Simulation summary

DFT (r2SCAN) predicts that the niobium–hydrogen complex (Nb_Zr–H_i) in monoclinic zirconium dioxide (charge +1, C1 symmetry) has a bond length r(H–O) in the defect centre of 0.979 Å, a H...O separation between the hydrogen of the defect and the closest acceptor it points towards of 1.948 Å and a total spin magnetic moment of 1 Bohr magnetons.